DFT results

crystal  symmetry  case  method  theoretical Eg [eV]
BaRh2In  -  (10-10) film, about 12 Å thick (on the ordered crystal's own axes), with Co for the outermost Rh  HSE06  0.00
tetragonal BeCN2  I-42d  (110) surface, film thickness 13.6 Å  r2SCAN  4.71
monoclinic Y6Sb5Se  C2/m  (010) surface, film thickness 19.2 Å  PBEsol  0.00
orthorhombic KCO2H  Cmcm  (100) surface, film thickness 11.7 Å  HSE06  6.28
tetragonal BSi2As  I-42d  (110) surface, film thickness 5.4 Å  r2SCAN  0.00
InAlGaBP4  Pm  -  HSE06  1.21
trigonal hafnium zirconium oxide (HfZrO)  P3m1  -  r2SCAN  0.00
orthorhombic Pb4SnSe2Te3  Imm2  (010) surface, film thickness 6.3 Å  HSE06  1.43
tetragonal Cd2GeSe4  I-42m  (101) surface, film thickness 21.0 Å  PBEsol  1.32
cubic strontium iridium silicide (SrIrSi)  P213  (001) surface, film thickness 9.7 Å  HSE06  0.00
In3GaPAs3  P3m1  (11-20) surface, 10.5 Å film  HISS  1.89
rhombohedral Sr-Mg-Au-Ag compound SrMgAuAg  R3m  -  PBEsol  0.00